DFT results

Calculations on AuSiAs (space group C2) with r²SCAN (remark: without LO-TO splitting) yield a maximum zone-center phonon frequency (no LO-TO splitting) of 433 1/cm.
Calculations on monoclinic K3Co(CN)6 with r²SCAN (remark: without LO-TO splitting) yield a maximum zone-center phonon frequency (no LO-TO splitting) of 2208 1/cm.
Calculations on tetragonal TlAlSe2 (space group #140) with r²SCAN+rVV10 (remark: without LO-TO splitting) yield a maximum zone-center phonon frequency (no LO-TO splitting) of 407 1/cm.
Calculations on cubic TaRuAs (space group #216) with r²SCAN (remark: without LO-TO splitting) yield a maximum zone-center phonon frequency (no LO-TO splitting) of 244 1/cm.